{"formula": "Ir5Ti", "sg": "F-43m", "xc": "HSEsol", "calculated VBM–CBM gap [eV]": 0.00}
{"formula": "Cl4Li2Mg", "sg": "Cmmm", "case": "at the lattice parameters of Li2MgBr4", "xc": "DFT (LDA)", "electron effective mass [m_e]": 0.39}
{"formula": "erbium oxyfluoride", "sg": "Cmme", "xc": "DFT-r2SCAN", "magnetization M [μB per atom]": 0.00}
{"formula": "N2TaY", "sg": "P3m1", "case": "P3m1 ordering, 38% unlike pairs", "xc": "DFT-HSE06", "remark": "doubtful: it includes the strain energy of another functional's geometry", "E_form [eV/atom]": -1.47}